Simulation summary

1. Si: silicon with 1 N and 2 Si added, structure b1c97a: PBEsol net change in energy since the start -0.33 eV